Calculated properties

According to r²SCAN, a Zn atom (bonded to 4 O; 3.66 Å from the defect) (the lower in coupling of 2 such) at interstitial H (charge -1; as H on metal; nearest metals Ga at 1.6 Å, Ga at 2.1 Å, Zn at 3.3 Å, In at 3.3 Å and Ga at 3.3 Å) in amorphous InGaZnO4 (remark: such values missed their lab check; a learned potential made the glass; usually not the lowest form at this charge) has a ⁶⁷Zn NQCC (C_Q) of -23.4 MHz and a quadrupolar asymmetry parameter ηQ of 0.61.